Simulation summary

Within PBE+D3(BJ), Cd2SSe(11-20) (R3m) (4.2 Å thin film) is found to have an ionization potential of 5.79 eV.

Within HSE06, an isolated sheet of tetradymite-type Sb2SeTe2 (R-3m) (2-layer slab) is found to have an ionization potential of 4.92 eV.

LiBC5(0 1 0) (Amm2) (11.5 Å thin film) was studied in PBE, where its ionization potential equals 5.22 eV.

A (100) film of Cu3In2AlO6 (about 14 Å thick (on the ordered crystal's own axes)) was studied in r2SCAN, where its ionization potential equals 5.90 eV.

CdPbSeTe(11-20) (P3m1) (4.6 Å thin film) was studied in optB88-vdW, where its ionization potential equals 5.38 eV.

Within r2SCAN, an isolated sheet of BiSb3Se2Te4 is found to have an ionization potential of 5.17 eV.

An isolated sheet of As4S3Se3 (Cm) (2-layer slab) was studied in PBE0@PBE (remark: doubtful), where its ionization potential equals 5.74 eV.

Within PBEsol, a (111) thin film of Na2S (~11 Å thick, outermost Na replaced by Ag) is found to have an ionization potential of 5.40 eV.

thortveitite-type Mg2As2O7(1 1 0) (10.2 Å thin film) was studied in PBEsol (remark: doubtful: the cells may differ in a second way, such as a distortion that only some of them made, so their differences needn't come from the stated change), where its ionization potential equals 7.68 eV.

Within HSE06@PBE, an isolated sheet of YCl3 (C2/m) (2-layer slab) is found to have an ionization potential of 9.26 eV.

γ-LiAlO2(0 0 1) (7.8 Å thin film) was studied in HSE06@PBE, where its ionization potential equals 7.64 eV.

w-BN(11-20) (7.6 Å thin film) was studied in PBEsol, where its ionization potential equals 6.67 eV.

Within LDA, a sheet of 4H-CdI2 (P63mc) (2 layers) is found to have an ionization potential of 6.32 eV.

A (110) film of GaP (about 8 Å thick, with Sb for the outermost P) was studied in SCAN, where its ionization potential equals 4.15 eV.

Within PBE+D3(BJ), InGa2AlSb4(11-20) (R3m) (11.0 Å thin film) is found to have an ionization potential of 4.59 eV.

Within RPBE, zinc-blende GaAs(1 1 0) (10.1 Å thin film) is found to have an ionization potential of 4.83 eV. Measurements on the (110) surface of GaAs (F-43m) find an ionisation energy of 5.49 eV ((110) face, photothreshold).

Within AM05, SrZnNF(1 0 0) (P4/nmm) (3.7 Å thin film) is found to have an ionization potential of 2.99 eV.

Within PBE0@PBE, zinc-blende SiGe(1 1 0) (F-43m) (slab thickness 11.9 Å, H-passivated) is found to have an ionization potential of 5.22 eV.

Within PBE, a sheet of Hf2ZrS5Te is found to have an ionization potential of 5.16 eV.

Cu4OS(1 1 0) (P-43m) (6.4 Å thin film) was studied in PBEsol, where its ionization potential equals 5.27 eV.

Within HSE06@PBE, an isolated sheet of Si2AsP (Cm) (2-layer slab) (remark: doubtful) is found to have an ionization potential of 5.49 eV.

An isolated sheet of Cd2AsPSe6 was studied in HSE06@PBE (remark: doubtful), where its ionization potential equals 6.30 eV.

Within PBEsol, monoclinic In2Ge2O7(1 1 0) (10.5 Å thin film) is found to have an ionization potential of 7.43 eV.

Within rev-vdW-DF2, an isolated sheet of InAlSeTe (P3m1) (3-layer slab) (remark: doubtful) is found to have an ionization potential of 5.58 eV.

Within revPBE, SnHfO4(1 1 0) (I4_1md) (7.3 Å thin film) is found to have an ionization potential of 7.44 eV.

SnPbGe2(11-20) (P3m1) (8.9 Å thin film) was studied in PBE, where its ionization potential equals 4.42 eV.

Within HSE06@PBE, rutile SnO2(1 0 0) (9.7 Å thin film) is found to have an ionization potential of 9.42 eV. Measurements on SnO2 (P42/mnm) find an ionisation energy of 7.9 eV.

Within PBE, B2NP(11-20) (P3m1) (4.3 Å thin film) is found to have an ionization potential of 5.42 eV.

An isolated sheet of Ge4H (F-terminated in place of the outermost H) was studied in LAK, where its ionization potential equals 7.39 eV.

A (100) thin film of CsHF2 (roughly 9 angstroms thick, using the ordered phase's crystallographic axes) was studied in revPBE, where its ionization potential equals 7.30 eV.

An isolated sheet of CdZnCl2Br2 (Cm) (2-layer slab) was studied in LDA, where its ionization potential equals 7.35 eV.

Ga3Al2AsSb4(1 0 0) (Imm2) (6.4 Å thin film) was studied in HSE06, where its ionization potential equals 5.13 eV.